When VRh in #10 is calculated with LDA, the electronic density of states near the Fermi level (within about 0.2 eV) is 0.716 states/eV per atom.
When LiAlO2 in #122 is calculated with r²SCAN (remark: without LO-TO splitting), the highest phonon wavenumber at q = 0 (without LO–TO splitting) is 773 cm⁻¹.